First-principles data

Ag2 Cd1 S3 Si1 Te1 (space group Cm)
functional: AMSET without the carriers' screening of phonons (r2SCAN's bands fitted to HSE06's, with spin-orbit coupling)
fraction of electron scattering due to polar phonons in the pure crystal at 600 K: 94 %
best-to-worst-axis S²σ ratio at 600 K from AMSET, at the electron concentration that maximizes the best-axis S²σ: 1.3
maximum n-type power factor along the best axis at 600 K (AMSET): 4.5 μW/(cm K²)
electron conductivity σn at 600 K (10¹⁹ electrons/cm³, AMSET): 97 S/cm
μe (n = 10¹⁹ cm⁻³, 600 K, AMSET): 61 cm2/V·s

In1 K1 Te2 (space group I4/mcm)
functional: AMSET without the carriers' screening of phonons (r2SCAN's bands fitted to HSE06's, with spin-orbit coupling)
fraction of electron scattering due to polar phonons in the pure crystal at 600 K: 99 %
best-to-worst-axis S²σ ratio at 600 K from AMSET, at the electron concentration that maximizes the best-axis S²σ: 3.3
maximum n-type power factor along the best axis at 600 K (AMSET): 14.8 μW/(cm K²)
electron conductivity σn at 600 K (10¹⁹ electrons/cm³, AMSET): 52 S/cm
μe (n = 10¹⁹ cm⁻³, 600 K, AMSET): 32 cm2/V·s

Ag1 O6 Sb1 Te1 (space group P-31c)
functional: AMSET without the carriers' screening of phonons (r2SCAN's bands fitted to HSE06's, with spin-orbit coupling)
fraction of electron scattering due to polar phonons in the pure crystal at 600 K: 98 %
best-to-worst-axis S²σ ratio at 600 K from AMSET, at the electron concentration that maximizes the best-axis S²σ: 1.5
maximum n-type power factor along the best axis at 600 K (AMSET): 2.5 μW/(cm K²)
electron conductivity σn at 600 K (10¹⁹ electrons/cm³, AMSET): 25 S/cm
μe (n = 10¹⁹ cm⁻³, 600 K, AMSET): 16 cm2/V·s

Al1 Cu1 Hg2 S4 (space group I-4)
functional: AMSET without the carriers' screening of phonons (r2SCAN's bands fitted to HSE06's, with spin-orbit coupling)
fraction of electron scattering due to polar phonons in the pure crystal at 600 K: 97 %
best-to-worst-axis S²σ ratio at 600 K from AMSET, at the electron concentration that maximizes the best-axis S²σ: 1.2
maximum n-type power factor along the best axis at 600 K (AMSET): 3.6 μW/(cm K²)
electron conductivity σn at 600 K (10¹⁹ electrons/cm³, AMSET): 106 S/cm
μe (n = 10¹⁹ cm⁻³, 600 K, AMSET): 66 cm2/V·s

Si2BP (space group I-42d)
functional: AMSET without the carriers' screening of phonons (r2SCAN's bands fitted to HSE06's, with spin-orbit coupling)
fraction of electron scattering due to polar phonons in the pure crystal at 600 K: 69 %
best-to-worst-axis S²σ ratio at 600 K from AMSET, at the electron concentration that maximizes the best-axis S²σ: 3.3
maximum n-type power factor along the best axis at 600 K (AMSET): 58.7 μW/(cm K²)
electron conductivity σn at 600 K (10¹⁹ electrons/cm³, AMSET): 202 S/cm
μe (n = 10¹⁹ cm⁻³, 600 K, AMSET): 126 cm2/V·s

Cu1 Ga1 Mg2 Se4 (space group I-42m)
functional: AMSET without the carriers' screening of phonons (r2SCAN's bands fitted to HSE06's, with spin-orbit coupling)
fraction of electron scattering due to polar phonons in the pure crystal at 600 K: 96 %
best-to-worst-axis S²σ ratio at 600 K from AMSET, at the electron concentration that maximizes the best-axis S²σ: 1.1
maximum n-type power factor along the best axis at 600 K (AMSET): 4.7 μW/(cm K²)
electron conductivity σn at 600 K (10¹⁹ electrons/cm³, AMSET): 139 S/cm
μe (n = 10¹⁹ cm⁻³, 600 K, AMSET): 87 cm2/V·s

Bi1 In1 S3 (space group P21/m)
functional: AMSET without the carriers' screening of phonons (r2SCAN's bands fitted to HSE06's, with spin-orbit coupling)
fraction of electron scattering due to polar phonons in the pure crystal at 600 K: 98 %
best-to-worst-axis S²σ ratio at 600 K from AMSET, at the electron concentration that maximizes the best-axis S²σ: 12.5
maximum n-type power factor along the best axis at 600 K (AMSET): 6.3 μW/(cm K²)
electron conductivity σn at 600 K (10¹⁹ electrons/cm³, AMSET): 26 S/cm
μe (n = 10¹⁹ cm⁻³, 600 K, AMSET): 16 cm2/V·s

Cs2 S7 Sb4 (space group C2/c)
functional: AMSET without the carriers' screening of phonons (r2SCAN's bands fitted to HSE06's, with spin-orbit coupling)
fraction of electron scattering due to polar phonons in the pure crystal at 600 K: 91 %
best-to-worst-axis S²σ ratio at 600 K from AMSET, at the electron concentration that maximizes the best-axis S²σ: 93.7
maximum n-type power factor along the best axis at 600 K (AMSET): 5.5 μW/(cm K²)
electron conductivity σn at 600 K (10¹⁹ electrons/cm³, AMSET): 6 S/cm
μe (n = 10¹⁹ cm⁻³, 600 K, AMSET): 4 cm2/V·s